Simulation summary

Ta4NbC4 (I4/m) by DFT-r2SCAN => DOS within ~0.4 eV of EF 0.333 states/eV per atom
Nb4InSiC2 (P-6m2) by DFT-HSE06 => DOS within ~0.4 eV of EF 0.342 states/eV per atom
CrFePd6 (P4/mmm) by MS-PBEl => DOS within ~0.4 eV of EF 0.993 states/eV per atom, spin polarization ratio near the Fermi energy 17.95 %, largest on-site spin moment 3.497 Bohr magnetons
Ta2Mn3Au (P63/mmc) by SCAN+rVV10 => DOS within ~0.4 eV of EF 0.810 states/eV per atom
MgAgSn (I4/mmm) by BEEF-vdW => DOS within ~0.4 eV of EF 0.370 states/eV per atom
V5S4 (I4/m) by WC => DOS within ~0.4 eV of EF 0.651 states/eV per atom
Y6Sb2As3Te (P-1) by DFT (LDA) => DOS within ~0.4 eV of EF 0.228 states/eV per atom
Nb6MoCr (I4/mmm), Sb_Cr, substituted fraction x = 1/4 by DFT-HSE06 => DOS within ~0.4 eV of EF 0.825 states/eV per atom